{"compound": "added Au atom in a-W50Si20N30", "system": "relaxed from the largest voids, mean over sites", "method": "DFT-r2SCAN", "remark": "a learned potential made the glass", "Bader charge of Au at rest [e]": -0.82, "atomic volume of Au at its relaxed site from Bader analysis [Å^3]": 19.6, "magnetic moment on Au at its relaxed site [μ_B]": 0, "separation of the gold atom from its closest neighbor in the relaxed state [Å]": 2.51}